First-principles data

1. WRb3O4F (space group P63mc): DFT (r2SCAN) calculated VBM–CBM gap 5.17 eV